Computed values

compound; system; method; remark; result
O at a subsurface interstitial position under TiN(100); energetically most favourable site 2.15–4.3 Å into the slab, at 1.4 O atoms per square nanometre; RPBE on rescaled rev-vdW-DF2 geometries; the same calculation in rev-vdW-DF2 missed its lab check on pure metals; "absorption energy (O taken from gaseous H2O minus H2, negative if exothermic) 4.36 eV; energy relative to O on the surface 4.81 eV"
C at a subsurface interstitial site of Si-terminated ZrSi₂(021); a, b, c with c < a < b, 1.6 atoms of C per nm², most favourable site in the first 2.58 Å under the surface; RPBE on rescaled rev-vdW-DF2 geometries; "the same calculation in rev-vdW-DF2 missed its lab check on pure metals; a host atom moved far off its site"; "absorption energy (C taken from gaseous CH4 minus 2 H2, negative if exothermic) 2.49 eV; energy relative to C on the surface 0.69 eV"
atomic sulfur incorporated interstitially in tetragonal WSi₂ just below its Si-terminated (112) facet; S: 1.2 at./nm², strongest-binding site ≤ 2.15 Å deep; RPBE on rescaled rev-vdW-DF2 geometries; "the same calculation in rev-vdW-DF2 missed its lab check on pure metals; metastable, as a structure with a displaced host atom lies over 1 eV lower"; "absorption energy (S taken from gaseous H2S minus H2, negative if exothermic) 4.40 eV; energy relative to S on the surface 5.32 eV"
subsurface hydrogen occupying an interstitial position in W(100); energetically most favourable site 2.15–4.3 Å into the slab, at 1.2 H atoms per square nanometre; RPBE on rescaled rev-vdW-DF2 geometries; -; absorption energy (H taken from gaseous ½ H2, negative if exothermic) 0.95 eV
subsurface sulfur occupying an interstitial position in Ru(10-11); energetically most favourable site 2.15–4.3 Å into the slab, at 1.5 S atoms per square nanometre; RPBE on rescaled rev-vdW-DF2 geometries; "the same calculation in rev-vdW-DF2 missed its lab check on pure metals; a host atom moved far off its site"; "absorption energy (S taken from gaseous H2S minus H2, negative if exothermic) 2.89 eV; energy relative to S on the surface 5.44 eV"
subsurface interstitial P under the Si-terminated C49-TiSi2(021) surface; axes a < c < b, 1.2 P atoms/nm², most stable site 2.37 to 4.73 Å deep; BEEF-vdW on rescaled rev-vdW-DF2 geometries; "the same calculation in rev-vdW-DF2 missed its lab check on pure metals; the real surface would probably be partly covered by its own adatoms; metastable, as a structure with a displaced host atom lies over 1 eV lower"; "absorption energy (P taken from gaseous PH3 minus 3/2 H2, negative if exothermic) 4.52 eV; energy relative to P on the surface 5.71 eV"
subsurface interstitial F under the Ni-terminated δ-Ni₂Si(100) surface; axis convention b < a < c, θ(F) = 1.9 nm⁻², preferred site 0–2.15 Å deep; r2SCAN+rVV10 on rescaled rev-vdW-DF2 geometries; "the same calculation in rev-vdW-DF2 missed its lab check on pure metals; the clean slab may be magnetic"; absorption energy (F taken from gaseous HF minus ½ H2, negative if exothermic) 2.57 eV
subsurface phosphorus occupying an interstitial position in Ir(100); energetically most favourable site 2.15–4.3 Å into the slab, at 1.7 P atoms per square nanometre; r2SCAN+rVV10 on rescaled rev-vdW-DF2 geometries; "the same calculation in rev-vdW-DF2 missed its lab check on pure metals; the real surface reconstructs, unlike this one; a host atom moved far off its site"; absorption energy (P taken from gaseous PH3 minus 3/2 H2, negative if exothermic) 1.50 eV
subsurface C_i beneath Ni/Si-terminated NiSi(010); axes b < a < c, 1.7 C atoms/nm², most stable site 2.15 to 4.3 Å deep; rev-vdW-DF2; "this method missed its lab check on pure metals; metastable, as a structure with a displaced host atom lies lower"; "absorption energy (C taken from gaseous CH4 minus 2 H2, negative if exothermic) 3.64 eV; energy relative to C on the surface 1.88 eV"